According to DFT (PBE), In2Al2PAs3 (space group Pmm2) has a formation energy from the elements of -0.4 eV/atom.
According to DFT (PBEsol), Ti3TaSi4 (space group Pmmm) has a cell parameter a of 3.566 Å, a length of lattice vector b of 4.302 Å and a unit cell dimension c of 7.548 Å.
According to DFT (PBEsol), a freestanding sheet of W2MoS6 has a conduction band minimum below the vacuum level of 4.0 eV.
At the LAK level, a neutral interstitial neon atom in NiYSb (space group F-43m) (relative to the pure elements, supercell of 24 atoms) (remark: doubtful: it includes the strain energy of another functional's geometry) shows a formation enthalpy of 2.0 eV.
According to DFT-LDA, ZnMg4O5 (space group Immm) has a theoretical E_gap of 3.3 eV.
According to MACE-MPA-0 (machine-learned potential), a neutral oxygen vacancy (next to 3 Ga and 1 In) in Ga2CuInO4 (space group P-6m2) (relative to the pure elements, supercell of 32 atoms) has a formation enthalpy of 4.3 eV.
At the DFT-LDA level, the (100) face of Al2InAs2Sb (space group Imm2) (d_slab = 8.4 Å) (remark: doubtful: it includes the strain energy of another functional's geometry) shows a surface energy σ of 0.7 J m⁻².
At the revPBE level, NbWTi2O8 (space group Immm) (remark: doubtful: the average over energy may be far from the value at the Fermi level itself, and can even change the other way) shows an electronic DOS in a window of about ±0.4 eV centered on the Fermi energy of 0.496 states/eV per atom.
According to AM05, Li2GeSeS2 (space group Cc) (remark: doubtful: it includes the strain energy of another functional's geometry) has a ΔH_mix relative to Li2GeS3 (Cc) and Li2GeSe3 (Cc) of 10.01 meV atom⁻¹.
According to rev-vdW-DF2, a freestanding sheet of Ge4S2SeTe (space group Pm) (1-layer slab) has a conduction band minimum below the vacuum level of 3.5 eV.
At the r2SCAN meta-GGA level, Pt substituting for Ni in NbNiSi (space group F-43m) (1 in 8) shows a substitution energy E_sub of -0.5 eV.
According to DFT (PBE), the (11-20) face of InAg (space group P3m1) (d_slab = 9.8 Å) has a surface energy σ of 0.4 J m⁻².
At the DFT (PBEsol) level, AlGaPSb (space group P3m1) shows a wavenumber of the lowest-lying optical phonon at the Brillouin zone centre (negative if imaginary) of 51.17 cm⁻¹.
At the PW91 level, the (110) face of chalcopyrite copper gallium selenide (space group I-42d) (d_slab = 5.9 Å) (remark: doubtful: it includes the strain energy of another functional's geometry) shows a surface energy σ of 0.4 J m⁻².
At the SevenNet-0 (machine-learned potential) level, Ni9PtFe2 (space group P-3m1) shows a formation energy from the elements of 0.0 eV/atom.
At the WC level, a (11-20) film of CsBiF6 (about 8 Å thick, with H for the outermost F) shows an IP of 8.0 eV.